Simulation summary

Compound  Symmetry  System  Functional  Remark  Result
triclinic In3Ga3P2As4  P1, #1  neutral vacancy on the As sublattice (site 4 of 4), 24-atom cell, μi = μi(pure element)  GGA-PBEsol  -  formation energy 2.25 eV
tetragonal MgPd8 intermetallic  I4/mmm, #139  -  GGA-PBEsol  -  bulk modulus 181 GPa
BaSi4O9  P-6c2  Li substituting for Si (6-fold site), 1 in 8  TASK  -  net spin moment of the cell 2.998 μB; largest spin moment on one atom 0.360 μB
rhombohedral calcium bismuth oxide Ca3BiO6  R-3, #148  -  r²SCAN  -  lattice constant a 9.662 Å; lattice constant c 11.35 Å
monoclinic TiPtS2Se2  Pm, #6  neutral antisite Pt on the Se sublattice (next to 1 Pt and 2 Ti), 24-atom cell, μi = μi(pure element)  PET-MAD-S 1.6 (machine-learned potential)  doubtful: it includes the strain energy of another functional's geometry  formation energy 1.59 eV
monoclinic Ge3Sb2SeTe5  Cm, #8  neutral vacancy on the Te sublattice (site 5 of 5), 33-atom simulation cell  LDA  -  density of states within about 0.4 eV of the Fermi level 0.403 states/eV per atom
CsPbCO3F  P-6m2  Ge substituting for C, 1 in 6  HSE  -  lattice constant a 5.558 Å; lattice constant c 4.972 Å
trigonal RbMgSbBr6  P312, #149  Te replacing Br, 5.56% Te doping  r²SCAN  -  net spin moment of the cell 1 μB; largest spin moment on one atom 0.573 μB
tetragonal Ir3InAl2 intermetallic  P4/mmm, #123  Ag replacing In, on 1 of 4 sublattice sites  WC  -  density of states within about 0.4 eV of the Fermi level 0.278 states/eV per atom
MgHgZnTe3  Cm  (010) surface, 8.9 Å film  PBEsol+D3  doubtful: it includes the strain energy of another functional's geometry  surface energy 0.45 J/m²
rhombohedral HfPd3 intermetallic  R-3m, #166  (0001) slab, thickness t = 4.6 Å  HSE  -  computed band gap 0.00 eV
TaNbMo5P7  P3m1  -  mBEEF  -  density of states within about 0.4 eV of the Fermi level 0.417 states/eV per atom
hexagonal Ba2Al intermetallic  P-62m, #189  (10-10) slab, thickness t = 22.7 Å  r²SCAN  -  surface energy 0.39 J/m²
cubic CrIrAl2 intermetallic  Fm-3m, #225  (110) slab, thickness t = 6.4 Å  GGA-PBEsol  doubtful  spin polarisation near the Fermi level 18.22 %
KNaTeBr6  P312  -  r²SCAN  -  lattice constant a 7.363 Å; lattice constant c 7.017 Å
(001)-oriented orthorhombic TaAsTe surface  Immm, #71  thickness t = 12.9 Å  r²SCAN+SOC  -  work function 4.84 eV
trigonal rubidium potassium niobium oxide RbK2Nb3O9  P3m1, #156  -  r²SCAN  -  energy of mixing from KNbO3 and RbNbO3 in the R3m structure 2.344 meV/atom
monoclinic ordered Sc0.125In0.375Ga0.5N  Pm, #6  -  r²SCAN+SOC  -  computed widest gap near the Fermi level 1.067 eV; computed gap between filled and empty levels 1.067 eV
rhombohedral barium tungsten oxide Ba3W2O9  R-3c, #167  Lu replacing Ba, on 1 of 6 sublattice sites  DSH  -  computed widest gap near the Fermi level 4.340 eV; computed gap between filled and empty levels 1.642 eV; net spin moment of the cell 1 μB; largest spin moment on one atom 0.383 μB
trigonal CaPdIn intermetallic  P31m, #157  neutral H interstitial defect, 27-atom simulation cell  LDA  -  density of states within about 0.4 eV of the Fermi level 0.517 states/eV per atom
Mg3Au2In  P4/mmm  -  HSE  -  computed band gap 0.00 eV
RuPt4Cu2Al  P4/mmm  neutral Al-on-Cu antisite (next to 4 Al and 8 Pt), 32-atom cell  GGA-PBEsol  -  density of states within about 0.4 eV of the Fermi level 0.922 states/eV per atom
tetragonal TiRu4Al3 intermetallic  I4/mmm, #139  neutral vacancy on the Al sublattice (site 2 of 2), 32-atom cell, μi = μi(pure element)  HSE  doubtful: it includes the strain energy of another functional's geometry  formation energy 5.29 eV
monoclinic cesium lead telluride Cs2PbTe2  C2/c, #15  I replacing Te, on 1 of 12 sublattice sites  r²SCAN  -  substitution energy -0.33 eV
tetragonal MgMo4Ir5 intermetallic  P4/mmm, #123  (110) slab, thickness t = 7.8 Å  HSE  doubtful  density of states within about 0.2 eV of the Fermi level 0.650 states/eV per atom
triclinic H8CdCuO4Cl4  P-1, #2  -  HLE16  -  computed widest gap near the Fermi level 4.136 eV; computed gap between filled and empty levels 0.789 eV
cubic potassium niobium ruthenium oxide K2NbRuO6  Fm-3m, #225  neutral H interstitial defect, 40-atom cell, μi = μi(pure element)  PET-MAD-S 1.6 (machine-learned potential)  -  formation energy -0.38 eV
tetragonal rubidium lithium zinc oxide RbLiZnO2  I-4m2, #119  -  GGA-PBEsol  -  volume 13.8 Å³ per atom
monoclinic lead tin sulfide PbSnS2  P2_1/c, #14  2D sheet, 1-layer  r²SCAN+rVV10  -  electron affinity 2.76 eV
orthorhombic yttrium scandium indium nitride Y3Sc2InN6  Pmm2, #25  -  SevenNet-l3i5 (machine-learned potential)  -  bulk modulus 166 GPa
rhombohedral Fe6Co intermetallic  R-3, #148  (11-20) slab, thickness t = 10.5 Å  GGA-PBEsol  -  density of states within about 0.2 eV of the Fermi level 0.974 states/eV per atom; spin polarisation near the Fermi level -6.86 %; largest spin moment on one atom 2.746 μB
tetragonal Fe2Pt3Ni intermetallic  P4/mmm, #123  (110) slab, thickness t = 3.8 Å  GGA-PBEsol  -  magnetic moment 1.40 μB per atom